{"compound": "Zr₂TlN MAX phase", "method": "DFT (r2SCAN)", "theoretical density [g/cm^3]": 9.40, "E_hull (compound itself excluded from the hull) [meV/atom]": -27, "E_coh per atom [eV per atom]": 5.68, "N(EF) [per eV per atom]": 0.44, "observed": "density 9.6 g/cm³ (M2AX (211 MAX phase), theoretical density from lattice parameters)"}